DFT results

Q: What does LAK on r2SCAN geometries give for an O atom (neighbours Ga at 1.87 Å (which has 4 O), Ga at 1.88 Å (4 O), Zn at 2.01 Å (5 O); H at 2.16 Å; 2.16 Å from the defect) at interstitial H (charge 0; as H on metal; nearest metals Zn at 1.9 Å, Ga at 1.9 Å, Ga at 2.2 Å, Ga at 2.9 Å and Zn at 2.9 Å) in amorphous gallium zinc oxide with an atomic Ga:Zn ratio of 5:1 (remark: a learned potential made the glass; this form is never the stable one in HSE06)?
A: The contact hyperfine parameter for O-17 is -29.3 MHz, the ¹⁷O HFC tensor principal value of least magnitude is -12.0 MHz, the principal ¹⁷O hyperfine coupling constant of intermediate magnitude is -12.2 MHz and the ¹⁷O hyperfine principal value (largest in magnitude) is -63.6 MHz.

Q: What does r2SCAN meta-GGA give for an O vacancy (charge +1; the missing O was bonded to 4 In; nearest metals In at 1.9 Å, In at 2.3 Å, In at 2.5 Å, In at 2.7 Å and In at 3.6 Å) in amorphous indium gallium zinc oxide with an atomic ratio of In:Ga:Zn = 2:1:1 (remark: not checked against measurements; a learned potential made the glass; this form is never the stable one in HSE06)?
A: The overall ESR hyperfine broadening from In, Ga and H nuclei (standard deviation σ) is 242.4 mT, the square root of the second central moment of the full EPR spectrum due to In, Ga and H hyperfine interactions without the nucleus contributing most is 39.2 mT and the spin-density participation ratio normalised to a cell of about 170 atoms is 0.057.

Task: estimate the DFT (PBEsol) result for the step along [1-11] on the (110) surface of RuAl (Pm-3m) (unreconstructed, one layer high, from the vicinal (5 4 -1) surface with terraces 10.9 Å wide, for the Ru atom with 12 neighbours within 3.09 Å).
Answer: outward relaxation perpendicular to the vicinal surface relative to the bulk-terminated position 0.14 Å, mean signed deviation of bond lengths from their bulk values 0.6 % and εd − EF (occupied states only) -2.12 eV

Task: estimate the rev-vdW-DF2//r2SCAN+rVV10 result for the reaction Zn* + F* + H2O(g) → Zn(OH)* + HF(g) at a top Zn atom (originally bonded to 4 F and 1 O) on surface-fluorinated wurtzite ZnO(10-10), θ(F) = 11.9 nm⁻² (1.34 nm² supercell) (remark: not checked against measurements; the surface is metastable, as it has a lower form).
Answer: ligand-uptake reaction energy -0.03 eV

Q: What does vdW-DF2 give for the ClF3 adsorption complex on clean W(110) (coverage 0.88 per nm², reacted: split into Cl (on W) and 3 × F (on W), 3 Cl-F bonds opened) (remark: the same calculation in r2SCAN+rVV10 missed its lab check)?
A: The energy change on reactive adsorption of the gas-phase molecule (negative if exothermic) is -12.39 eV.

Q: What does PBEsol (partly with r2SCAN force constants) + T-matrix and Boltzmann transport give for Al on Sn's site in rutile SnO2 (P42/mnm) (charge -1, no free-carrier scattering, 1e20 defects/cm³) (remark: the same calculation in r2SCAN missed its lab check on dopants that give free carriers)?
A: The average inverse relaxation time for phonon-defect scattering at 1.5 THz (mass term only) is 0.50 ns⁻¹, the average inverse relaxation time for phonon-defect scattering at 2 THz (mass term only) is 1.7 ns⁻¹, the average inverse relaxation time for phonon-defect scattering at 3 THz (mass term only) is 10 ns⁻¹, the average inverse relaxation time for phonon-defect scattering at 4 THz (mass term only) is 35 ns⁻¹, the average inverse relaxation time for phonon-defect scattering at 6 THz (mass term only) is 48 ns⁻¹ and the average inverse relaxation time for phonon-defect scattering at 8 THz (mass term only) is 63 ns⁻¹.

Q: What does r2SCAN+rVV10//rev-vdW-DF2 give for adsorbed Ta(CO) on Al-terminated Al3Ta(110) (remark: the same calculation in rev-vdW-DF2 missed its lab check)?
A: The E_f (vs. Ta(s), CH4(g), H2O(g), H2(g)) is 3.10 eV.

Q: What does r2SCAN+rVV10 give for a C atom (bonded to 2 H and 2 C; one of 2 alike) of intact adsorbed BuSH on Ru(0001), with a quarter layer of O in hcp hollows (2×2) (coverage 0.99 per nm²)?
A: The distance from C to its nearest bonded H neighbour is 1.09 Å, the largest bond length d(C–H) is 1.10 Å, the length of the shortest carbon–carbon bond is 1.52 Å, the d_max(C–C) is 1.53 Å and the height above the topmost non-hydrogen atom of the adsorbate-free surface is 2.7 Å.

Task: estimate the r2SCAN+rVV10 result for a gain peak (mostly the C-H stretch of CH3 bonded to N) in the infrared difference spectrum (after less before, reacting groups only, field normal to the surface, 20 cm-1 line width) of the step Hf(NEtMe)4 → Hf(NEtMe)3* + NEtMe* on bare (0001) facet of β-phase Si3N4 (1.5 nm² surface cell) (remark: such values missed their lab check in r2SCAN+rVV10; the product may have lower forms).
Answer: ω_harm 2664 cm^-1

Q: What does r2SCAN+rVV10 give for monoclinic (P21/c) HfO2 with Ti on 12.5% of the cation sites (clamped to the polar phase's (111) plane at -2% biaxial strain, in its own lowest orientation, one quasi-random Hf28Ti4O64 cell) (remark: not checked against measurements; the monoclinic phase is strongly distorted)?
A: The calculated band gap (counting any defect levels) is 3.5 eV.

Task: estimate the DD-RSH-CAM result for Br on O's site in alpha-Al2O3 (R-3c) (remark: a further charge may be stable; a lower state may be missing; the carriers may be the host's own; a charge may not be stable; this method missed its lab check).
Answer: max. stable charge state q 3 e

Q: What does B2GP-PLYP-D3(BJ)//ωB97X-D3(BJ) give for the gas-phase dissociative electron attachment e⁻ + InMe2(CH2SiMe3) → InMe(CH2SiMe3)⁻ + CH3 (remark: not checked against measurements)?
A: The reaction threshold energy from thermochemistry at 0 K is 1.17 eV.

Task: estimate the HSE06-D3//r2SCAN+rVV10 result for PH3 adsorbed on bare β-Ga2O3(010) (coverage 0.73 per nm², intact) (remark: not checked against measurements; the surface is metastable, as it has a lower form).
Answer: binding energy to the surface (negative if bound) -1.28 eV

Task: estimate the LDA on r2SCAN+rVV10 geometries result for a shorted capacitor of wurtzite Al0.67Sc0.33N (0001) on Pt(111) and under Al(111) (8 cation planes thick, ordered alloy with zigzag chains of the rarer cation, fcc Pt and fcc Al strained to fit the film, abrupt single-domain model) (remark: not checked against measurements; an electrode reconstructed; such voltages were far off in lab checks, mostly with the wrong sign).
Answer: top-minus-bottom electron barrier asymmetry at D = 0, expressed as a voltage -0.89 V

Q: What does DD-PBE0 give for N on O's site in amorphous Ga-Zn oxide (Ga:Zn = 1:1) (at an O site originally bonded to Ga at 1.92 Å, Ga at 1.96 Å, Zn at 2.00 Å, Zn at 2.21 Å) (remark: a learned potential made the glass; not checked against measurements, and a related check on crystals missed; one site in one model)?
A: The transition level ε(+/-) measured down from the CBM is 2.39 eV and the transition level ε(+/-) measured from the VBM is 1.80 eV.

Q: What does r2SCAN + dilute-defect thermodynamics give for Si2 Ti1 (#63) (0.2 at% Ti above stoichiometry) (remark: this method missed its lab check on diffusion in compounds)?
A: The apparent activation energy of b-axis diffusion at 300 °C, Si vacancy mechanism, formation plus migration is 1.83 eV and the Q_eff for Si interstitial-mediated diffusion, ∥ b, 300 °C (E_f + Em) is 6.54 eV.